DFT results

1. monoclinic YBi2Cu3O6 (C2/m): HSE06 (remark: doubtful: the cell and its end members may not have kept one structure) mixing energy relative to YCuO2 and BiCuO2 in the R-3m structure -10.55 meV per atom
2. Zr4InC2S (P-6m2), (11-20) surface, 5.0 Å film: WC computed band gap 0.00 eV
3. Sr2RuAlO6 (Fm-3m), La substituting for Sr, 1 in 8: r²SCAN (remark: not the ground state) a-axis lattice constant 7.710 Å, average of the 12 shortest interatomic distances from the doping site 2.682 Å, change in average atomic volume 0.129 %
4. monoclinic BaAgBiSe3 (P21/m): HSE06 volume 29.2 Å³ per atom